| Compound | Space group | System | Theory | Remark | Calculated band gap [eV] | expt. |
|---|---|---|---|---|---|---|
| Al2TeSe4 | I4/m | -2% uniaxial strain along [110] | evGW0@r2SCAN | - | 2.7 | - |
| Ba2AgSb | Fm-3m | on the lattice of Ca2AgSb | HSEsol | - | 0.2 | - |
| nickel monosilicide | Pmmn | +4.5% shear strain between [010] and [100] | AM05 | - | 0.0 | unstrained NiSi (Pnma): band gap 0 eV (metallic, no gap) |
| WTiMo2Te8 | Pmm2 | at 0.5 GPa | HSE06 hybrid DFT | - | 0.0 | - |
| CsYIn2I4Br2 | P1 | +2% uniaxial strain along [001] | HLE17 | - | 2.7 | - |
| CuSn4 | Ccce | +2% uniaxial strain along [010] | DFT-LDA | - | 0.0 | - |
| Pt5Au | P4/mmm | - | MS1 | - | 0.0 | - |
| β-strontium carbodiimide | - | - | SCAN | - | 3.4 | - |
| Au2CdHfSe2Te2 | Fmm2 | - | HSE06 hybrid DFT | - | 1.1 | - |
| HfTiSi2O8 | I-4m2 | on the lattice of HfSnSi2O8 | SG4 | - | 2.4 | - |
| WZn2Ag | P4/mmm | - | r2SCAN meta-GGA | - | 0.0 | - |
| CdSiF6 | R-3 | -2% biaxial strain in the (10-10) plane | DD-PBE0 | - | 11.3 | - |
| W2VSe4Te2 | P3m1 | - | HSE06 hybrid DFT | doubtful | 0.4 | - |
| ordered SrS0.25Se0.75 | Cmmm | - | B3PW91 | - | 3.6 | - |
| AlSiP | P3m1 | - | HSE06 hybrid DFT | - | 1.7 | - |
| TlNO3 | R3m | - | LC-ωPBE | - | 9.4 | - |
| CsAgPo | P4/nmm | +2% biaxial strain in the (001) plane | PBEsol+D3(BJ)-ATM+SOC | - | 0.0 | - |
| Ba2SrAg | P4/mmm | - | WC | - | 0.0 | - |
| Zr3SSeTe4 | P3m1 | +2% biaxial strain in the (0001) plane | HSE03+SOC | - | 0.0 | - |
| H2HgF4 | C2/m | at 6 GPa | GW (G₀W₀@HSE06) | - | 6.1 | - |
| Ta2NbAsP2 | Amm2 | - | mBEEF | - | 0.0 | - |
| NaCl-type magnesium selenide | - | - | r2SCAN+D4 | - | 2.5 | MgSe (zinc blende, F-43m): band gap 4.05 eV (300 K) |
| VPd | Pmma | +1.5% uniaxial strain along [100] | optPBE-vdW | - | 0.0 | - |
| Na3ClBr2 | P-3m1 | at 0.5 GPa | r2SCAN meta-GGA | - | 5.1 | - |
| MgZnGeO4 | Imma | - | r2SCAN+D3(BJ) | - | 3.0 | - |
| MgCd2S2Se | I-4m2 | +2.4% biaxial strain in the (001) plane, other dimensions held | r2SCAN0 | - | 3.2 | - |
| In2NSb | R3m | - | vdW-DF3-opt2 | - | 0.0 | - |
| InSbS3 | Pnma | - | DSH | - | 2.4 | - |
| ordered Sn0.5Ge0.5O2 | Pnc2 | - | DFT-LDA | - | 1.4 | - |
| carborundum | Imm2 | - | r2SCAN meta-GGA | - | 0.5 | SiC (α, P63mc): band gap 3.03 eV (0 K, indirect) |
| TiPtSn | F-43m | on the lattice of TiPtGe | GAM | - | 0.6 | - |
| ordered Mg0.5Zn0.5Se | R-3m | -1% biaxial strain in the (0001) plane | DFT (PBEsol) | - | 0.2 | - |